Computed values

formula, symmetry, method, heat of formation [eV atom⁻¹]
Ca8Y7Bi8AlSe32, Cm, HSEsol, -1.47